DFT results

## Cd10SSe9 (space group Cm)
PBEsol results
hole eff. mass (directional harmonic avg.): 0.145 m0

## LaBiAl₂O₆ (space group No. 155), biaxially strained by +1.5% in the (0001) plane, cell otherwise fixed
PBE results
hole eff. mass (directional harmonic avg.): 1.831 m0
E_strain: 6.380 meV atom⁻¹
mean in-plane stress (negative in compression): 6.362 GPa

## GaAl7P8 (space group R3m), +1% biaxial strain in the (11-20) plane
PBEsol results
hole eff. mass (directional harmonic avg.): 0.362 m0
E_strain: 2.181 meV atom⁻¹
mean in-plane stress (negative in compression): 1.737 GPa

## YScAlN₃ (space group No. 12)
SCAN results
hole eff. mass (directional harmonic avg.): 0.423 m0

## WMoO₆ (space group No. 38), under 3 GPa pressure
vdW-DF2 results
remark: doubtful
hole eff. mass (directional harmonic avg.): 1.744 m0

## K2TaNbO6 (space group R3m)
PBEsol results
remark: doubtful
hole eff. mass (directional harmonic avg.): 1.440 m0

## LiBiO₃ (lithium bismuthate) (space group No. 167), under 7.5 GPa pressure
PBEsol results
remark: doubtful
hole eff. mass (directional harmonic avg.): 2.367 m0

## Na₂TiO₃ (space group No. 15), uniaxial [001] strain of +1%
PBE results
hole eff. mass (directional harmonic avg.): 1.469 m0

## Al₅P₃As₂ (space group No. 160)
PBE results
hole eff. mass (directional harmonic avg.): 0.346 m0

## YInAl₂N₄ (space group No. 10)
PBE results
hole eff. mass (directional harmonic avg.): 0.586 m0

## ZnSn₃O₄ (space group No. 99)
PBE+D3(BJ) results
hole eff. mass (directional harmonic avg.): 0.917 m0

## GaP (space group R-3m)
WC results
hole eff. mass (directional harmonic avg.): 0.215 m0
measured: GaP (F-43m): hole mass = 0.5 m_e (mean value)

## Sc2InN3 (space group P-3m1), at 3 GPa
PBE results
hole eff. mass (directional harmonic avg.): 0.408 m0

## scacchite (manganese(II) chloride) (space group No. 166)
rev-vdW-DF2 results
remark: not the ground state; doubtful
hole eff. mass (directional harmonic avg.): 1.466 m0

## Sn₅S₈Se₂ (space group No. 156)
PBE+D3(BJ) results
hole eff. mass (directional harmonic avg.): 0.575 m0

## CdInAlO4 (space group R3m), +2% uniaxial strain along [0001]
PBE+D3 results
remark: doubtful: the differences between the cells may be largely numerical noise or rounding
hole eff. mass (directional harmonic avg.): 2.791 m0

## Al2PAs (space group R3m)
PBE results
hole eff. mass (directional harmonic avg.): 0.275 m0

## LiGeTaO5 (space group C2/c), +1.2% uniaxial strain along [010]
PBE results
remark: doubtful
hole eff. mass (directional harmonic avg.): 3.443 m0

## Sc₂AlN₃ (space group No. 71), +1% isotropic strain within the (001) plane
optB88-vdW results
hole eff. mass (directional harmonic avg.): 0.417 m0

## Mg₂Zn₃O₅ (space group No. 44), -0.75% isotropic strain within the (001) plane
PBEsol results
remark: doubtful
hole eff. mass (directional harmonic avg.): 0.765 m0

## Pb₃Hf₂ZrO₉ (space group No. 123)
PBE results
remark: doubtful
hole eff. mass (directional harmonic avg.): 1.737 m0

## BePbF₄ (space group No. 62)
RPBE results
remark: doubtful
hole eff. mass (directional harmonic avg.): 2.146 m0

## ScAlBN₃ (space group No. 156)
AM05 results
remark: doubtful
hole eff. mass (directional harmonic avg.): 1.436 m0

## MgHfSi₂O₇ (space group No. 5)
PBE results
hole eff. mass (directional harmonic avg.): 2.618 m0

## Mg2GeTiO6 (space group P4/mmm)
PBEsol results
remark: doubtful
hole eff. mass (directional harmonic avg.): 1.436 m0

## lithium niobite (LiNbO₂)
LDA results
hole eff. mass (directional harmonic avg.): 0.610 m0

## SnSiTe2F2 (space group Pmn21)
GLLB-SC results
hole eff. mass (directional harmonic avg.): 0.812 m0

## Cu2InAlO4 (space group Imm2), +0.5% biaxial strain in the (100) plane
PBE results
remark: doubtful
hole eff. mass (directional harmonic avg.): 3.315 m0

## Al5InAs6 (space group P31m)
optB88-vdW results
hole eff. mass (directional harmonic avg.): 0.254 m0

## spinel MgRh₂O₄, uniaxial [001] strain of -2%
PBEsol results
remark: doubtful
hole eff. mass (directional harmonic avg.): 2.874 m0

## rock salt strontium sulfide, under 1.5 GPa pressure
PBE results
hole eff. mass (directional harmonic avg.): 0.536 m0

## 15R-silicon carbide (space group No. 160), +2.4% isotropic strain within the (0001) plane
revTPSS results
hole eff. mass (directional harmonic avg.): 0.513 m0
E_strain: 20.74 meV atom⁻¹
mean in-plane stress (negative in compression): 13.03 GPa
measured: unstrained SiC (4H, P63mc): hole mass = 1 m_e (density-of-states)